Formula, Symmetry, Theory, States at the Fermi level [per eV per atom]
PbBa5I4, "I4/m, No. 87", r²SCAN+rVV10, 0.44